First-principles data

When the MoHCl4 + H⁺ + 2e⁻ channel in the electron ionization of gas-phase MoH2Cl4 is calculated with ωB97M-V//ωB97X-D3(BJ) (remark: not checked against measurements; the neutral has a lower form), the thermodynamic threshold (T = 0 K) is 14.87 eV.
When the band of the bend of GeH bonded to three Ge (2 modes per cell) at the reacting site after the step SiH3* → SiH* + H2(g) (at two bonded surface atoms (Ge-SiH3 and Ge-H)) on otherwise hydrogen-covered germanium (110) face (slab model with a cell area of 1.4 nm²) is calculated with rev-vdW-DF2 (remark: not checked against measurements; the product may have lower forms), the IR intensity per cell with the field normal to the surface is 1.3 km/mol.
We ran transition-state theory on RPBE//r2SCAN+rVV10 on the reaction PH2C(CH3)3(g) → PHC(CH3)3* + H* (dissociative adsorption) at two neighbouring rebonded atoms at a step's foot (bare Si and bare Si) on otherwise hydrogen-covered silicon (001)-(2×1) surface with SB steps in the rebonded configuration (4.73 nm² simulation cell) (remark: r2SCAN+rVV10 missed its lab check on barriers) and found that its log10(k/s⁻¹) from the adsorbed state at 400 °C is 12.0, its log10(k/s⁻¹) from the adsorbed state at 600 °C is 12.2, its log10(k/s⁻¹) from the adsorbed state at 800 °C is 12.3 and its log10(k/s⁻¹) from the adsorbed state at 1000 °C is 12.4.
When amorphous HfO2 with 6.7 OH per nm², after replacing 5.0 OH per nm² by Cl (1.20 nm² cell) is calculated with r2SCAN+rVV10 (remark: a rebuilt layer, which a real surface needn't reach; one patch of a glass that a learned potential made), the mean QTAIM (Bader) atomic charge of added Cl bonded to 2 Hf is -0.68 e and the average Cl-Hf distance for added Cl with 2 bonded Hf neighbors is 2.608 angstrom.
When the reaction Si-O + HF → Si-F + H-O of one molecule with one Si-O bond in amorphous carbon-doped silicon oxide (SiCOH) with a methyl/Si molar ratio of one third (represented by Si30C10O55H30) (single typical site: bond length 1.6 Å, Si under attack with 4 O neighbors, departing O with 2 Si neighbors and a bond angle of 164°) is calculated with r2SCAN on r2SCAN+rVV10 geometries (remark: not checked against measurements; the glass is a bond-switching model), the E(pre-reaction complex) − E(empty glass) − E(free molecule) is -0.34 eV.
We ran optB88-vdW//r2SCAN+rVV10 on the reaction MoCl5 → MoCl4* + Cl* at a full inhibitor layer of aniline (bound by aniline → C6H6N* + ½ H2; 1.9 per nm²) on bare Ru(0001) (1.57 nm² cell) (remark: not checked against measurements; an unconfirmed saddle; the inhibitors move aside, over an unknown barrier) and found that its transition-state energy relative to the separated reactants is -4.03 eV and its ΔE_TS, inhibited minus uninhibited surface, each at its best site is 0.93 eV.
We ran scalar-relativistic Hartree-Fock on an isolated neutral Li–Ge atom pair (lowest-energy electronic solution found, classical scattering integral over the repulsive part of the pair potential, energy as E_CM) (remark: not checked against measurements) and found that its momentum-transport cross section for collisions at 100 eV is 1.70 Å², its momentum-transport cross section for collisions at 300 eV is 0.860 Å², its momentum-transport cross section for collisions at 1000 eV is 0.335 Å² and its momentum-transport cross section for collisions at 3000 eV is 0.127 Å².
When an O atom (of a hydroxyl; neighbours In at 2.12 Å (which has 6 O), In at 2.20 Å (5 O); H at 0.968 Å; 0.97 Å from the defect) at an O vacancy holding two H (charge +2; as one H on metal and a hydroxyl; the missing O was bonded to 3 In; nearest metals In at 1.8 Å, In at 2.3 Å, In at 2.3 Å, In at 3.2 Å and In at 3.6 Å) in In-Ga-Zn oxide (amorphous, 10:1:1 metal atomic ratio) is calculated with HSE06 on r2SCAN geometries (remark: such values missed their lab check; a learned potential made the glass), the ¹⁷O QCC (C_Q) is -6.87 MHz and the η_Q is 0.68.
We ran ωB97M-V//ωB97X-D3(BJ) on gaseous AlH(iPr) (name: hydrido(isopropyl)aluminium) and found that its energy of the relaxed cation relative to the cation at the neutral geometry is -0.74 eV and its energy change of the anion on relaxation from the neutral geometry is -0.32 eV.
When gaseous SnCl3(NEt2) (name: trichloro(diethylamido)tin) is calculated with B2GP-PLYP-D3(BJ)//ωB97X-D3(BJ) (remark: not checked against measurements), the first vertical ionization energy is 8.81 eV, the electron affinity (vertical) is 0.52 eV, the electron affinity (adiabatic) is 1.89 eV and the vertical detachment energy (VDE) of the anion is 3.13 eV.
We ran LAK on r2SCAN geometries on an O atom (bonded to 2 In and 1 Zn; 2.56 Å from the defect) at interstitial H (charge -1; as a hydroxyl; nearest metals In at 2.5 Å, In at 2.5 Å, In at 2.8 Å, Zn at 2.8 Å and In at 3.0 Å) in amorphous InGaZnO4 generated with a cooling rate of 270 K/ps (remark: such values missed their lab check; a learned potential made the glass; metals trap two of the electrons, and in HSE06 such forms are almost never as stable as charge +1) and found that its ¹⁷O QCC (C_Q) is -4.25 MHz.
We ran PBE0-D3(BJ)//ωB97X-D3(BJ) on the protonolysis reaction SiH2Cl2(g) + HI(g) → SiHCl2I(g) + H2(g) and found that its ΔH_rxn at 298 K is -65.6 kJ mol⁻¹.